DFT results

DFT-PBE predicts that HfO2 (P42/nmc) has a ΔE vs. fluorite phase of -30.32 meV atom⁻¹.